Simulation summary

When a polar o-phase (Pca21) Hf0.5Zr0.5O2 (100) film with 6 layers of metal ions and vacuum on both sides (polar axis c, Hf and Zr in alternate planes, 1×2 cell, bare, doped with 1 Ba for Hf and 1 O vacancy per 51 Å² cell, dopants in the outermost cation layer at the face with the lower vacuum level before doping) is calculated with r2SCAN+rVV10 (remark: this method missed its lab check), the E_seg of Ba referenced to the middle of the film, negative = favorable is -2.837 eV per Ba.